Calculations on Ca2NbIr4Ge3 in P-4m2 with r²SCAN yield a Nb quadrupolar coupling constant CQ (absolute value) of 1.24 MHz and a highest ν_NQR(Nb) of 0.207 MHz.
Calculations on SrAu2Ga5 in C2/m with r²SCAN yield an Au quadrupolar coupling constant CQ (absolute value) of 144 MHz and a highest ν_NQR(Au) of 72.6 MHz.
With r²SCAN, we obtain for CsAu2F7 in C2/c an Au quadrupolar coupling constant CQ (absolute value) of 327 MHz and a highest ν_NQR(Au) of 177 MHz.
With r²SCAN, we obtain for HfAu2Zn in P63/mmc an Au quadrupolar coupling constant CQ (absolute value) of 16.9 MHz and a highest ν_NQR(Au) of 8.44 MHz.